Crystal; Space group; Method; Result
Tc2LaNaO8; I-4; r²SCAN; "La NQCC (absolute value) 16.3 MHz; La NQR frequency ν_NQR (highest line) 3.49 MHz"
PtRuLaGe2; P4/nmm; r²SCAN; "Ru NQCC (absolute value) 101 MHz; Ru NQR frequency ν_NQR (highest line) 30.4 MHz"
Ir4La2AsP3; P-4m2; r²SCAN; "As NQCC (absolute value) 49.4 MHz; As NQR frequency ν_NQR (highest line) 24.7 MHz"
RhNiSrAs2; P4/nmm; r²SCAN; "Ni NQCC (absolute value) 4.52 MHz; Ni NQR frequency ν_NQR (highest line) 2.26 MHz; electric field gradient Vzz at Rh -2.15 ×10²¹ V/m²; η of the EFG at Rh 0.00"
MnAg2SrS4; I-42m; r²SCAN; "S NQCC (absolute value) 13.7 MHz; S NQR frequency ν_NQR (highest line) 7.87 MHz"
C54 Al2Ru; -; r²SCAN; "Al NQCC (absolute value) 6.98 MHz; Al NQR frequency ν_NQR (highest line) 2.07 MHz"
Ga2Pt9Zr; P4/mmm; r²SCAN; "Ga NQCC (absolute value) 0.233 MHz; Ga NQR frequency ν_NQR (highest line) 0.117 MHz"
VCrO3; R-3; r²SCAN+U; "V NQCC (absolute value) 9.69 MHz; V NQR frequency ν_NQR (highest line) 2.08 MHz; electric field gradient Vzz at O -4.00 ×10²¹ V/m²; η of the EFG at O 0.27; O NQCC (absolute value) 2.47 MHz; O NQR frequency ν_NQR (highest line) 0.731 MHz"
ZnGeSe2; P3m1; r²SCAN+rVV10; "Ge NQCC (absolute value) 12.5 MHz; Ge NQR frequency ν_NQR (highest line) 2.08 MHz"
PtPd2Ni2; Immm; r²SCAN; "Pd NQCC (absolute value) 13.8 MHz; Pd NQR frequency ν_NQR (highest line) 3.99 MHz"
TlAg2AlF6; R-3; r²SCAN; "Al NQCC (absolute value) 0.266 MHz; Al NQR frequency ν_NQR (highest line) 0.080 MHz; electric field gradient Vzz at F 6.19 ×10²¹ V/m²; η of the EFG at F 0.43"
BaICl (barium chloroiodide); Pnma; r²SCAN+rVV10; "I NQCC (absolute value) 118 MHz; I NQR frequency ν_NQR (highest line) 35.4 MHz; electric field gradient Vzz at Cl 1.12 ×10²¹ V/m²; η of the EFG at Cl 0.10; Cl NQCC (absolute value) 2.21 MHz; Cl NQR frequency ν_NQR (highest line) 1.11 MHz"